Ru-Pt compound Ru5Pt4 in No. 139, Cu_{Pt}, 1 in 12 by r2SCAN+rVV10 → N(E) within ~0.4 eV of E_F 0.954 states/eV per atom